Within r2SCAN+rVV10, a (110)-oriented surface of ordered Mg0.25Cd0.75S (P-43m) is found to have a surface energy of 0.63 J m-2. Within r2SCAN, from the Fermi surface, ScFeCo (Imma) is found to have an average unscreened plasma frequency of 3.86 eV.